Relaxed structures from a DFT study of interstitial H near the interface of pseudomorphic Al0.5Ga0.5N on GaN(0001)

They can include metastable forms and reference structures, such as a clean host or a free molecule. Learned potentials proposed many of the starting structures, and made any amorphous part.

A periodic cell (Al40Ga120HN160, net moment 1 μB), relaxed in r2SCAN:
321
Lattice="12.7344 0 0 0 11.0283 0 0 0 25.6158" pbc="T T T"
N 0.002 1.827 0.729
N 3.186 1.828 0.693
N 6.369 1.829 0.732
N 9.546 1.828 0.693
N 1.589 4.582 0.681
N 4.777 4.585 0.73
N 7.958 4.583 0.684
N 11.145 4.583 0.727
N -0.001 7.337 0.686
N 3.186 7.34 0.732
N 6.366 7.341 0.686
N 9.553 7.34 0.732
N 1.594 10.094 0.743
N 4.774 10.098 0.689
N 7.961 10.1 0.734
N 11.141 10.092 0.697
Ga 4.772 0.906 1.346
Ga 11.137 0.905 1.341
Ga 3.179 3.665 1.343
Ga 9.546 3.664 1.343
Ga 1.587 6.417 1.341
Ga 7.953 6.419 1.341
Ga 6.362 9.177 1.343
Ga 12.729 9.172 1.349
Ga 1.598 0.911 1.353
Ga 7.963 0.912 1.358
Ga 0.005 3.666 1.352
Ga 6.373 3.669 1.354
Ga 4.782 6.425 1.353
Ga 11.148 6.423 1.353
Ga 3.192 9.18 1.357
Ga 9.554 9.18 1.358
N 1.593 0.914 3.307
N 4.774 0.912 3.303
N 7.96 0.914 3.31
N 11.14 0.912 3.3
N 0.002 3.671 3.306
N 3.181 3.67 3.3
N 6.369 3.671 3.307
N 9.549 3.67 3.3
N 1.59 6.425 3.299
N 4.777 6.428 3.307
N 7.957 6.426 3.299
N 11.144 6.427 3.307
N 3.187 9.184 3.31
N 6.365 9.183 3.301
N 9.551 9.184 3.31
N 12.732 9.181 3.305
Ga -0.001 1.831 3.935
Ga 3.184 1.833 3.938
Ga 6.366 1.832 3.937
Ga 9.552 1.833 3.938
Ga 1.592 4.589 3.939
Ga 4.775 4.589 3.935
Ga 7.96 4.59 3.939
Ga 11.142 4.588 3.935
Ga 0.001 7.345 3.94
Ga 3.183 7.345 3.936
Ga 6.368 7.347 3.938
Ga 9.55 7.345 3.935
Ga 1.591 10.103 3.935
Ga 4.777 10.104 3.94
Ga 7.957 10.103 3.937
Ga 11.143 10.104 3.939
N -0.001 1.837 5.892
N 3.183 1.837 5.894
N 6.366 1.836 5.893
N 9.551 1.837 5.894
N 1.591 4.593 5.894
N 4.775 4.593 5.892
N 7.959 4.594 5.894
N 11.142 4.593 5.892
N 0 7.35 5.895
N 3.183 7.351 5.892
N 6.367 7.351 5.893
N 9.55 7.35 5.892
N 1.591 10.108 5.892
N 4.776 10.108 5.895
N 7.958 10.108 5.893
N 11.142 10.108 5.894
Ga 1.591 0.918 6.526
Ga 4.775 0.918 6.527
Ga 7.958 0.918 6.527
Ga 11.143 0.918 6.526
Ga -0.001 3.674 6.527
Ga 3.183 3.675 6.526
Ga 6.366 3.675 6.526
Ga 9.55 3.675 6.526
Ga 1.592 6.432 6.526
Ga 4.775 6.432 6.525
Ga 7.958 6.432 6.525
Ga 11.141 6.431 6.526
Ga 0 9.19 6.525
Ga 3.183 9.189 6.526
Ga 6.367 9.189 6.527
Ga 9.55 9.189 6.526
N 1.59 0.923 8.483
N 4.775 0.923 8.482
N 7.957 0.922 8.484
N 11.142 0.923 8.481
N 3.183 3.679 8.482
N 6.366 3.678 8.482
N 9.55 3.679 8.482
N 12.733 3.679 8.484
N 1.592 6.437 8.481
N 4.775 6.437 8.482
N 7.957 6.437 8.48
N 11.14 6.436 8.483
N -0.001 9.196 8.48
N 3.182 9.195 8.483
N 6.366 9.194 8.482
N 9.549 9.195 8.483
Ga 3.183 1.841 9.114
Ga 6.365 1.841 9.118
Ga 9.551 1.841 9.114
Ga 12.732 1.841 9.118
Ga 1.592 4.599 9.114
Ga 4.774 4.598 9.115
Ga 7.958 4.6 9.112
Ga 11.14 4.598 9.116
Ga 0 7.359 9.109
Ga 3.183 7.357 9.114
Ga 6.367 7.357 9.114
Ga 9.547 7.356 9.114
Ga 1.589 10.113 9.118
Ga 4.776 10.114 9.115
Ga 7.956 10.113 9.118
Ga 11.143 10.115 9.115
N 3.184 1.844 11.068
N 6.363 1.844 11.076
N 9.552 1.844 11.069
N 12.73 1.845 11.076
N 1.593 4.605 11.069
N 4.774 4.602 11.071
N 7.958 4.604 11.066
N 11.138 4.602 11.075
N 0.001 7.366 11.061
N 3.183 7.362 11.071
N 6.368 7.362 11.068
N 9.544 7.362 11.071
N 1.588 10.118 11.076
N 4.777 10.119 11.07
N 7.954 10.117 11.075
N 11.143 10.12 11.07
Ga 1.591 0.929 11.707
Ga 4.771 0.926 11.715
Ga 7.959 0.928 11.704
Ga 11.14 0.927 11.717
Ga 0 3.686 11.7
Ga 3.185 3.68 11.705
Ga 6.367 3.685 11.701
Ga 9.543 3.681 11.705
Ga 1.589 6.447 11.701
Ga 4.776 6.442 11.7
Ga 7.955 6.44 11.71
Ga 11.142 6.449 11.691
Ga 3.184 9.202 11.702
Ga 6.364 9.197 11.713
Ga 9.55 9.202 11.701
Ga 12.731 9.199 11.712
N 11.171 6.477 13.639
N 4.741 0.913 13.681
N 7.989 0.949 13.657
N 11.114 0.916 13.686
N 1.618 0.953 13.663
N 0.03 3.713 13.657
N 3.159 3.665 13.666
N 6.397 3.704 13.654
N 9.509 3.665 13.667
N 1.562 6.44 13.661
N 7.926 6.425 13.675
N 4.807 6.462 13.652
N 3.215 9.225 13.654
N 6.335 9.184 13.679
N 9.58 9.225 13.654
N 12.702 9.187 13.677
Al 1.608 4.622 14.224
Ga 11.124 4.622 14.237
Ga 6.367 1.85 14.275
Al 9.55 1.849 14.264
Ga 0 1.857 14.285
Al 3.181 1.85 14.265
Ga 4.777 4.607 14.27
Al 7.955 4.605 14.258
Al 0 7.367 14.254
Ga 3.187 7.369 14.267
Al 6.367 7.364 14.259
Ga 9.547 7.369 14.266
Ga 1.591 10.122 14.275
Al 4.776 10.123 14.262
Ga 7.957 10.123 14.274
Al 11.142 10.121 14.263
N 1.596 4.622 16.101
N 3.143 1.831 16.165
N 9.521 1.829 16.162
N 6.395 1.866 16.233
N 4.807 4.622 16.23
N 7.922 4.585 16.154
N 11.136 4.656 16.177
N 6.335 7.346 16.155
N 12.702 7.346 16.152
N 3.224 7.391 16.222
N 9.569 7.39 16.22
N 1.617 10.14 16.233
N 4.745 10.107 16.157
N 7.984 10.142 16.232
N 11.109 10.102 16.157
N 0.027 1.907 16.264
Al 0.004 3.786 16.683
Al 1.588 0.934 16.815
Ga 4.764 0.928 16.809
Al 7.962 0.934 16.802
Ga 11.137 0.925 16.817
Ga 3.172 3.688 16.792
Al 6.37 3.687 16.796
Ga 9.544 3.685 16.79
Al 4.782 6.446 16.794
Ga 7.949 6.438 16.798
Ga 1.596 6.458 16.796
Al 11.134 6.466 16.788
Al 3.194 9.209 16.794
Ga 6.358 9.197 16.804
Al 9.546 9.206 16.795
Ga 12.725 9.197 16.805
N 0.045 4.186 18.509
N 1.659 0.857 18.707
N 7.988 0.949 18.698
N 6.402 3.695 18.691
N 4.822 6.449 18.689
N 11.14 6.528 18.684
N 3.253 9.211 18.687
N 9.548 9.197 18.689
N 11.048 0.797 18.768
N 4.741 0.913 18.77
N 3.137 3.666 18.758
N 9.532 3.659 18.757
N 7.918 6.405 18.76
N 1.608 6.506 18.759
N 6.335 9.175 18.766
N 12.7 9.171 18.768
H 0.042 3.176 18.869
Al 3.163 1.832 19.344
Ga 6.372 1.846 19.336
Al 9.553 1.826 19.342
Ga 4.788 4.596 19.33
Al 7.953 4.586 19.329
Al 1.647 4.71 19.325
Ga 11.101 4.694 19.325
Al 6.365 7.348 19.332
Ga 3.232 7.383 19.34
Ga 9.524 7.368 19.339
Al 12.731 7.359 19.327
Al 11.101 10.039 19.343
Ga 1.629 10.053 19.345
Al 4.78 10.119 19.337
Ga 7.958 10.123 19.337
Ga 12.72 1.526 19.472
N 3.14 1.801 21.237
N 9.517 1.8 21.235
N 1.552 4.559 21.208
N 7.925 4.559 21.223
N 6.332 7.321 21.226
N 12.698 7.314 21.224
N 4.741 10.08 21.231
N 11.097 10.052 21.238
N 6.397 1.847 21.299
N 4.805 4.6 21.294
N 11.179 4.596 21.281
N 3.224 7.356 21.304
N 9.575 7.352 21.303
N 1.632 10.092 21.31
N 7.989 10.117 21.302
N 0.028 1.759 21.408
Al 0.005 3.636 21.848
Al 1.62 0.875 21.916
Ga 4.768 0.905 21.871
Al 7.959 0.911 21.872
Ga 11.102 0.865 21.916
Ga 3.171 3.657 21.864
Al 6.372 3.667 21.868
Ga 9.545 3.655 21.864
Ga 1.582 6.417 21.868
Al 4.784 6.421 21.871
Ga 7.947 6.411 21.869
Al 11.148 6.421 21.869
Al 3.199 9.172 21.881
Ga 6.358 9.174 21.869
Al 9.545 9.169 21.88
Ga 12.725 9.164 21.877
N 1.644 0.912 23.799
N 4.744 0.887 23.83
N 7.993 0.927 23.767
N 3.149 3.642 23.825
N 9.518 3.641 23.825
N 0.037 3.677 23.75
N 6.404 3.685 23.763
N 1.558 6.398 23.825
N 4.814 6.439 23.765
N 7.923 6.398 23.828
N 11.179 6.437 23.762
N 3.225 9.194 23.773
N 6.333 9.157 23.829
N 9.583 9.193 23.773
N 12.7 9.153 23.835
N 11.094 0.873 23.861
Ga 0.007 1.82 24.39
Al 3.189 1.824 24.415
Ga 6.373 1.829 24.397
Al 9.541 1.824 24.415
Al 1.587 4.576 24.398
Ga 4.781 4.584 24.394
Al 7.957 4.58 24.402
Ga 11.151 4.58 24.391
Ga 3.192 7.337 24.397
Al 6.365 7.337 24.404
Ga 9.555 7.336 24.397
Al 12.732 7.333 24.405
Ga 1.601 10.086 24.412
Al 4.775 10.095 24.408
Ga 7.963 10.1 24.399
Al 11.136 10.084 24.42

A periodic cell (Al40Ga120HN160, net moment 1 μB), relaxed in r2SCAN:
321
Lattice="12.7344 0 0 0 11.0283 0 0 0 25.6158" pbc="T T T"
N 0.001 1.841 0.728
N 3.181 1.84 0.681
N 6.369 1.842 0.728
N 9.548 1.84 0.683
N 1.59 4.598 0.681
N 4.777 4.599 0.726
N 7.957 4.596 0.679
N 11.143 4.599 0.727
N 3.184 7.357 0.725
N 6.365 7.354 0.679
N 9.552 7.355 0.725
N 12.732 7.354 0.679
N 1.593 10.113 0.727
N 4.772 10.11 0.681
N 7.96 10.113 0.726
N 11.14 10.11 0.683
Ga 4.769 0.918 1.344
Ga 11.136 0.918 1.345
Ga 3.178 3.676 1.344
Ga 9.544 3.676 1.345
Ga 1.586 6.433 1.344
Ga 7.953 6.432 1.342
Ga 6.361 9.188 1.343
Ga 12.728 9.189 1.345
Ga 1.597 0.925 1.358
Ga 7.963 0.924 1.357
Ga 0.005 3.683 1.357
Ga 6.372 3.682 1.356
Ga 4.78 6.439 1.355
Ga 11.147 6.439 1.355
Ga 3.189 9.196 1.357
Ga 9.555 9.195 1.356
N 1.593 0.922 3.305
N 4.773 0.919 3.297
N 7.96 0.921 3.305
N 11.14 0.919 3.297
N 0.001 3.679 3.304
N 3.181 3.676 3.297
N 6.368 3.679 3.304
N 9.548 3.677 3.297
N 1.589 6.434 3.296
N 4.776 6.436 3.303
N 7.956 6.434 3.295
N 11.144 6.436 3.304
N 3.185 9.193 3.304
N 6.364 9.19 3.296
N 9.552 9.192 3.304
N 12.732 9.191 3.297
Ga 3.184 1.84 3.941
Ga 6.365 1.839 3.937
Ga 9.551 1.84 3.94
Ga 12.733 1.839 3.938
Ga 1.592 4.597 3.94
Ga 4.774 4.596 3.937
Ga 7.959 4.597 3.94
Ga 11.141 4.596 3.937
Ga 0 7.354 3.941
Ga 3.182 7.353 3.937
Ga 6.367 7.354 3.939
Ga 9.549 7.353 3.937
Ga 1.59 10.11 3.938
Ga 4.776 10.111 3.94
Ga 7.957 10.11 3.937
Ga 11.143 10.111 3.941
N 3.183 1.839 5.894
N 6.366 1.838 5.891
N 9.55 1.839 5.893
N 12.733 1.838 5.892
N 1.591 4.596 5.893
N 4.774 4.595 5.891
N 7.958 4.596 5.893
N 11.141 4.595 5.891
N -0.001 7.353 5.894
N 3.182 7.352 5.891
N 6.366 7.352 5.892
N 9.549 7.352 5.891
N 1.59 10.109 5.892
N 4.774 10.11 5.893
N 7.958 10.109 5.891
N 11.142 10.11 5.894
Ga 1.59 0.919 6.528
Ga 4.775 0.919 6.527
Ga 7.957 0.919 6.527
Ga 11.142 0.919 6.528
Ga 3.183 3.676 6.528
Ga 6.366 3.676 6.527
Ga 9.55 3.677 6.527
Ga 12.733 3.676 6.528
Ga 1.591 6.433 6.527
Ga 4.774 6.433 6.527
Ga 7.958 6.434 6.527
Ga 11.141 6.433 6.527
Ga -0.001 9.19 6.528
Ga 3.182 9.19 6.527
Ga 6.367 9.19 6.527
Ga 9.549 9.19 6.527
N 1.591 0.918 8.487
N 4.775 0.918 8.484
N 7.958 0.918 8.485
N 11.142 0.918 8.484
N 3.183 3.675 8.484
N 6.366 3.675 8.485
N 9.55 3.675 8.483
N 12.733 3.675 8.486
N 1.591 6.432 8.483
N 4.774 6.432 8.485
N 7.958 6.432 8.483
N 11.141 6.432 8.486
N -0.001 9.189 8.484
N 3.182 9.189 8.486
N 6.367 9.189 8.482
N 9.549 9.189 8.485
Ga 3.184 1.838 9.114
Ga 6.366 1.837 9.115
Ga 9.55 1.838 9.113
Ga 12.732 1.836 9.117
Ga 1.592 4.595 9.113
Ga 4.774 4.594 9.116
Ga 7.959 4.595 9.114
Ga 11.14 4.593 9.116
Ga 3.182 7.35 9.116
Ga 0 7.351 9.114
Ga 6.368 7.352 9.114
Ga 9.548 7.35 9.116
Ga 1.59 10.107 9.117
Ga 4.776 10.108 9.113
Ga 7.957 10.107 9.116
Ga 11.142 10.108 9.113
N 3.185 1.837 11.076
N 6.364 1.835 11.077
N 9.551 1.838 11.072
N 12.73 1.835 11.082
N 1.592 4.595 11.073
N 4.772 4.592 11.078
N 7.96 4.595 11.073
N 11.138 4.592 11.079
N 0 7.35 11.073
N 3.18 7.347 11.079
N 9.546 7.349 11.079
N 6.368 7.351 11.073
N 1.588 10.105 11.082
N 4.777 10.108 11.072
N 7.955 10.106 11.078
N 11.142 10.108 11.072
Ga 1.592 0.918 11.698
Ga 4.775 0.915 11.706
Ga 7.959 0.918 11.698
Ga 11.136 0.915 11.706
Ga -0.001 3.677 11.697
Ga 3.181 3.675 11.707
Ga 6.368 3.675 11.698
Ga 9.546 3.673 11.709
Ga 1.588 6.43 11.71
Ga 4.777 6.432 11.699
Ga 7.955 6.43 11.71
Ga 11.141 6.432 11.699
Ga 3.187 9.187 11.695
Ga 6.365 9.186 11.709
Ga 9.549 9.188 11.698
Ga 12.728 9.185 11.705
N 1.624 0.933 13.667
N 4.748 0.897 13.679
N 7.99 0.935 13.658
N 11.107 0.897 13.681
N 0.03 3.695 13.659
N 3.153 3.659 13.682
N 6.399 3.692 13.658
N 9.518 3.656 13.683
N 1.56 6.411 13.686
N 4.808 6.449 13.659
N 7.927 6.412 13.683
N 11.172 6.448 13.659
N 3.219 9.203 13.657
N 6.336 9.169 13.683
N 9.58 9.205 13.658
N 12.699 9.166 13.682
Al 3.194 1.839 14.239
Ga 12.726 1.84 14.249
Ga 1.592 10.093 14.242
Ga 6.371 1.838 14.265
Al 9.547 1.837 14.254
Al 1.592 4.592 14.256
Ga 4.78 4.595 14.264
Al 7.959 4.594 14.256
Ga 11.14 4.594 14.265
Ga 3.186 7.347 14.265
Al 12.732 7.345 14.254
Al 6.368 7.35 14.256
Ga 9.549 7.35 14.266
Al 4.778 10.107 14.253
Ga 7.959 10.108 14.266
Al 11.138 10.105 14.252
N 3.159 1.816 16.142
N 0.029 1.848 16.223
N 9.517 1.817 16.156
N 6.398 1.855 16.232
N 1.558 4.569 16.162
N 4.807 4.611 16.233
N 7.926 4.574 16.157
N 11.169 4.609 16.234
N 6.334 7.331 16.156
N 12.699 7.327 16.157
N 3.213 7.365 16.235
N 9.579 7.367 16.233
N 1.619 10.103 16.222
N 4.742 10.088 16.156
N 7.987 10.125 16.233
N 11.106 10.087 16.156
Al 1.601 0.89 16.666
Ga 4.776 0.912 16.787
Al 7.962 0.918 16.788
Ga 11.128 0.911 16.782
Ga 3.185 3.673 16.785
Al 6.374 3.677 16.791
Ga 9.538 3.67 16.795
Al 12.73 3.676 16.781
Ga 1.583 6.425 16.793
Al 4.782 6.435 16.788
Ga 7.95 6.427 16.795
Al 11.141 6.433 16.788
Al 3.193 9.187 16.778
Ga 6.362 9.182 16.794
Al 9.549 9.188 16.79
Ga 12.716 9.176 16.777
H 1.566 2.089 18.355
N 1.644 1.089 18.622
N 7.992 0.935 18.686
N 0.035 3.679 18.693
N 6.403 3.698 18.69
N 4.809 6.461 18.687
N 11.176 6.457 18.686
N 3.212 9.234 18.683
N 9.582 9.207 18.688
N 4.77 0.895 18.758
N 11.081 0.889 18.755
N 3.156 3.652 18.763
N 9.518 3.657 18.761
N 1.558 6.416 18.76
N 7.925 6.414 18.759
N 6.333 9.169 18.758
N 12.699 9.184 18.752
Ga 6.395 1.848 19.333
Al 9.52 1.838 19.331
Al 1.589 4.598 19.339
Ga 4.793 4.612 19.331
Al 7.954 4.596 19.33
Ga 11.139 4.611 19.33
Ga 3.195 7.349 19.33
Al 12.723 7.341 19.328
Al 6.366 7.351 19.33
Ga 9.551 7.356 19.331
Al 4.785 10.107 19.333
Ga 7.963 10.111 19.331
Al 11.119 10.1 19.334
Al 3.295 1.858 19.381
Ga 12.591 1.867 19.408
Ga 1.592 10.012 19.359
N 3.158 1.82 21.237
N 9.514 1.819 21.222
N 1.555 4.577 21.225
N 7.923 4.576 21.22
N 6.331 7.334 21.22
N 12.698 7.34 21.217
N 4.741 10.093 21.221
N 11.103 10.092 21.221
N 0.02 1.858 21.315
N 6.4 1.86 21.293
N 4.806 4.619 21.29
N 11.175 4.617 21.289
N 3.213 7.38 21.287
N 9.581 7.372 21.29
N 1.622 10.148 21.275
N 7.989 10.13 21.291
Al 1.599 0.935 21.876
Ga 4.782 0.91 21.884
Al 7.962 0.923 21.871
Ga 11.112 0.906 21.892
Al 0.002 3.695 21.881
Ga 3.178 3.685 21.877
Al 6.373 3.683 21.869
Ga 9.539 3.675 21.868
Ga 1.582 6.435 21.869
Al 4.781 6.442 21.867
Ga 7.949 6.429 21.866
Al 11.144 6.441 21.867
Al 3.198 9.198 21.871
Ga 6.361 9.184 21.868
Al 9.549 9.191 21.869
Ga 12.712 9.188 21.874
N 1.627 0.944 23.757
N 4.742 0.902 23.828
N 7.995 0.943 23.759
N 11.105 0.901 23.832
N 0.036 3.701 23.764
N 3.149 3.66 23.824
N 6.402 3.701 23.758
N 9.516 3.659 23.821
N 1.557 6.418 23.819
N 7.924 6.416 23.82
N 4.809 6.459 23.756
N 11.179 6.458 23.756
N 3.216 9.218 23.755
N 6.332 9.173 23.82
N 9.586 9.214 23.757
N 12.701 9.176 23.819
Ga 0.004 1.846 24.403
Al 3.182 1.84 24.407
Ga 6.375 1.846 24.401
Al 9.543 1.841 24.409
Al 1.589 4.598 24.407
Ga 4.782 4.603 24.398
Al 7.955 4.597 24.403
Ga 11.145 4.603 24.399
Ga 3.188 7.359 24.397
Al 6.364 7.353 24.402
Ga 9.555 7.357 24.396
Al 12.73 7.353 24.404
Ga 1.597 10.117 24.402
Al 4.773 10.109 24.407
Ga 7.963 10.115 24.398
Al 11.136 10.108 24.41

A periodic cell (Al40Ga120HN160, charge -1), relaxed in r2SCAN:
321
Lattice="12.7344 0 0 0 11.0283 0 0 0 25.6158" pbc="T T T"
N 0.002 1.842 0.726
N 3.183 1.84 0.682
N 6.37 1.843 0.73
N 9.549 1.84 0.682
N 1.591 4.596 0.684
N 4.778 4.599 0.729
N 7.957 4.597 0.683
N 11.145 4.598 0.729
N -0.001 7.353 0.681
N 3.187 7.356 0.729
N 6.366 7.354 0.682
N 9.553 7.356 0.729
N 1.595 10.113 0.726
N 4.775 10.111 0.683
N 7.961 10.113 0.729
N 11.141 10.111 0.68
Ga 1.597 0.924 1.345
Ga 4.771 0.919 1.335
Ga 7.965 0.925 1.347
Ga 11.138 0.919 1.333
Ga 0.006 3.681 1.347
Ga 3.179 3.676 1.335
Ga 6.373 3.682 1.349
Ga 9.546 3.676 1.335
Ga 1.587 6.433 1.335
Ga 4.781 6.439 1.348
Ga 7.954 6.433 1.336
Ga 11.148 6.439 1.347
Ga 3.189 9.196 1.347
Ga 6.362 9.19 1.336
Ga 9.557 9.196 1.347
Ga 12.73 9.19 1.332
N 1.594 0.923 3.301
N 4.774 0.92 3.295
N 7.961 0.923 3.303
N 11.141 0.921 3.294
N 0.002 3.68 3.302
N 3.182 3.678 3.295
N 6.369 3.68 3.303
N 9.549 3.678 3.295
N 1.59 6.435 3.295
N 4.778 6.437 3.303
N 7.957 6.434 3.296
N 11.144 6.437 3.302
N 3.186 9.194 3.302
N 6.365 9.191 3.296
N 9.553 9.194 3.302
N 12.733 9.192 3.293
Ga -0.001 1.84 3.929
Ga 3.185 1.841 3.933
Ga 6.367 1.84 3.931
Ga 9.552 1.841 3.933
Ga 1.593 4.598 3.933
Ga 4.775 4.597 3.931
Ga 7.96 4.598 3.935
Ga 11.142 4.597 3.93
Ga 0.001 7.355 3.932
Ga 3.183 7.354 3.93
Ga 6.368 7.355 3.935
Ga 9.55 7.354 3.93
Ga 1.591 10.111 3.929
Ga 4.777 10.112 3.934
Ga 7.959 10.111 3.93
Ga 11.144 10.112 3.933
N 0 1.841 5.886
N 3.184 1.841 5.888
N 6.367 1.841 5.887
N 9.551 1.841 5.888
N 1.593 4.597 5.888
N 4.776 4.597 5.888
N 7.959 4.597 5.89
N 11.142 4.597 5.886
N 0 7.355 5.886
N 3.184 7.354 5.886
N 6.368 7.354 5.889
N 9.55 7.354 5.886
N 1.592 10.111 5.885
N 4.776 10.112 5.889
N 7.958 10.112 5.887
N 11.143 10.112 5.887
Ga 1.592 0.921 6.523
Ga 4.776 0.922 6.524
Ga 7.958 0.922 6.524
Ga 11.143 0.922 6.523
Ga -0.001 3.679 6.524
Ga 3.184 3.679 6.524
Ga 6.367 3.678 6.527
Ga 9.551 3.679 6.524
Ga 1.592 6.436 6.522
Ga 4.775 6.434 6.525
Ga 7.959 6.435 6.526
Ga 11.142 6.435 6.522
Ga 0 9.193 6.522
Ga 3.184 9.192 6.524
Ga 6.368 9.192 6.524
Ga 9.55 9.192 6.524
N 1.592 0.922 8.476
N 4.776 0.922 8.476
N 7.957 0.922 8.479
N 11.141 0.923 8.474
N -0.001 3.681 8.478
N 3.184 3.679 8.476
N 6.367 3.677 8.483
N 9.55 3.679 8.476
N 1.592 6.436 8.473
N 4.776 6.433 8.48
N 7.958 6.434 8.478
N 11.142 6.436 8.476
N 0 9.192 8.473
N 3.185 9.192 8.478
N 6.367 9.191 8.476
N 9.549 9.192 8.478
Ga 3.185 1.842 9.116
Ga 6.365 1.839 9.124
Ga 9.55 1.842 9.116
Ga 12.733 1.841 9.115
Ga 1.595 4.6 9.115
Ga 4.774 4.595 9.123
Ga 7.96 4.597 9.12
Ga 11.139 4.599 9.117
Ga 0.001 7.354 9.113
Ga 3.183 7.352 9.116
Ga 6.368 7.354 9.118
Ga 9.549 7.352 9.116
Ga 1.591 10.111 9.114
Ga 4.778 10.114 9.114
Ga 7.956 10.112 9.117
Ga 11.143 10.113 9.111
N 3.187 1.843 11.064
N 6.364 1.837 11.078
N 9.55 1.843 11.064
N 12.731 1.844 11.065
N 1.599 4.603 11.063
N 4.772 4.593 11.077
N 7.96 4.596 11.072
N 11.135 4.601 11.069
N 3.183 7.348 11.067
N 9.547 7.349 11.068
N 0.002 7.354 11.061
N 6.369 7.354 11.069
N 1.592 10.109 11.064
N 4.782 10.116 11.063
N 7.953 10.113 11.068
N 11.143 10.113 11.058
Ga 1.592 0.923 11.7
Ga 4.769 0.921 11.725
Ga 7.962 0.923 11.713
Ga 11.14 0.922 11.711
Ga 0.001 3.689 11.696
Ga 3.179 3.674 11.725
Ga 6.368 3.677 11.713
Ga 9.55 3.675 11.724
Ga 1.588 6.438 11.721
Ga 4.776 6.433 11.709
Ga 7.957 6.432 11.72
Ga 11.145 6.44 11.71
Ga 3.191 9.19 11.694
Ga 6.365 9.191 11.718
Ga 9.547 9.191 11.694
Ga 12.732 9.191 11.71
N 1.619 0.94 13.637
N 0.032 3.723 13.632
N 3.234 9.202 13.63
N 9.569 9.204 13.631
N 4.737 0.903 13.688
N 7.993 0.94 13.663
N 11.112 0.905 13.662
N 3.147 3.656 13.688
N 6.399 3.692 13.661
N 9.524 3.658 13.686
N 1.56 6.429 13.681
N 4.809 6.446 13.658
N 7.928 6.411 13.682
N 11.176 6.465 13.658
N 6.338 9.17 13.679
N 12.703 9.179 13.66
Al 11.13 10.107 14.245
Al 3.162 1.829 14.292
Ga 6.367 1.836 14.289
Al 9.564 1.834 14.288
Ga 0 1.863 14.255
Al 1.589 4.608 14.269
Ga 4.773 4.59 14.286
Al 7.961 4.591 14.272
Ga 11.147 4.609 14.282
Al 6.368 7.35 14.268
Al 0 7.375 14.287
Ga 3.189 7.357 14.279
Ga 9.551 7.359 14.28
Ga 1.609 10.105 14.254
Al 4.778 10.108 14.266
Ga 7.963 10.11 14.28
N 11.042 10.057 16.101
N 3.104 1.796 16.183
N 6.392 1.849 16.244
N 9.541 1.808 16.177
N 0.025 1.963 16.166
N 1.565 4.608 16.162
N 4.802 4.599 16.242
N 7.926 4.568 16.165
N 11.165 4.644 16.238
N 6.335 7.327 16.163
N 3.232 7.359 16.235
N 9.567 7.367 16.237
N 12.701 7.373 16.176
N 1.707 10.078 16.164
N 4.762 10.088 16.159
N 7.978 10.126 16.237
Al 1.458 0.847 16.847
Ga 4.738 0.915 16.806
Al 7.979 0.924 16.803
Ga 11.242 0.865 16.838
Al 0.004 3.716 16.79
Ga 3.155 3.65 16.806
Al 6.371 3.671 16.804
Ga 9.557 3.657 16.805
Al 4.782 6.423 16.803
Ga 7.953 6.42 16.806
Ga 1.576 6.46 16.806
Al 11.154 6.466 16.804
Al 3.212 9.183 16.79
Ga 6.362 9.185 16.807
Al 9.544 9.192 16.793
Ga -0.001 9.314 16.838
H 0.017 0.015 17.426
N 7.989 0.943 18.702
N 0.035 3.701 18.695
N 6.403 3.699 18.701
N 4.814 6.457 18.699
N 11.175 6.452 18.704
N 3.221 9.213 18.695
N 9.588 9.215 18.697
N 4.75 0.903 18.773
N 11.077 0.925 18.822
N 1.662 0.963 18.757
N 3.158 3.665 18.773
N 9.513 3.667 18.771
N 1.565 6.412 18.773
N 7.927 6.419 18.77
N 12.704 9.136 18.823
N 6.337 9.174 18.771
Ga 0.007 1.837 19.339
Al 3.196 1.847 19.347
Ga 6.375 1.842 19.333
Al 9.533 1.848 19.345
Al 1.59 4.591 19.332
Ga 4.783 4.604 19.333
Al 7.955 4.599 19.334
Ga 11.149 4.598 19.331
Al 12.732 7.337 19.346
Ga 3.19 7.362 19.332
Al 6.364 7.354 19.333
Ga 9.562 7.363 19.333
Ga 1.592 10.121 19.34
Al 4.77 10.11 19.333
Ga 7.971 10.118 19.333
Al 11.147 10.115 19.341
N 3.161 1.827 21.246
N 9.504 1.828 21.245
N 1.559 4.575 21.232
N 7.922 4.58 21.231
N 6.333 7.336 21.23
N 12.7 7.321 21.246
N 4.741 10.092 21.231
N 11.105 10.09 21.241
N 0.032 1.862 21.312
N 6.399 1.86 21.302
N 4.809 4.619 21.301
N 11.173 4.614 21.302
N 3.217 7.373 21.301
N 9.582 7.373 21.302
N 1.627 10.128 21.312
N 7.991 10.131 21.302
Al 1.6 0.926 21.861
Ga 4.771 0.917 21.868
Al 7.961 0.925 21.87
Ga 11.131 0.92 21.858
Al 0.005 3.681 21.867
Ga 3.178 3.677 21.868
Al 6.372 3.682 21.865
Ga 9.54 3.677 21.867
Ga 1.586 6.427 21.866
Al 4.781 6.44 21.865
Ga 7.951 6.433 21.863
Al 11.146 6.435 21.869
Al 3.189 9.195 21.867
Ga 6.359 9.189 21.862
Al 9.556 9.196 21.867
Ga 12.727 9.183 21.858
N 1.63 0.944 23.764
N 4.744 0.901 23.831
N 7.993 0.942 23.768
N 11.107 0.903 23.827
N 0.037 3.702 23.766
N 3.151 3.661 23.831
N 6.404 3.7 23.764
N 9.516 3.661 23.831
N 1.56 6.415 23.83
N 7.924 6.416 23.827
N 4.813 6.457 23.764
N 11.177 6.456 23.767
N 3.223 9.213 23.766
N 6.333 9.173 23.827
N 9.585 9.213 23.766
N 12.701 9.172 23.827
Ga 0.005 1.843 24.385
Al 3.182 1.839 24.396
Ga 6.373 1.844 24.391
Al 9.549 1.839 24.396
Al 1.59 4.597 24.4
Ga 4.782 4.602 24.39
Al 7.956 4.597 24.398
Ga 11.148 4.601 24.391
Ga 3.19 7.358 24.39
Al 6.365 7.354 24.397
Ga 9.555 7.358 24.39
Al 12.732 7.353 24.395
Ga 1.597 10.115 24.385
Al 4.774 10.11 24.399
Ga 7.964 10.114 24.39
Al 11.141 10.111 24.394
